Calculated properties

compound & space group & functional & result \\
\hline
Heusler Fe$_{2}$TiSn & Fm$\bar{3}$m & r²SCAN & mass density 8.01 g cm⁻³; ΔE vs. competing phases 69 meV/atom; atomization energy per atom 4.43 eV/atom; D(E$_{F}$) 0.55 per eV per atom \\
BeBC & P$\bar{3}$m1 & GGA-PBE & bulk modulus 236 GPa \\